formula; symmetry; method; surface energy γ [J/m2]
Na2ZnGeO4(010) surface; #7; DFT-r2SCAN; 0.6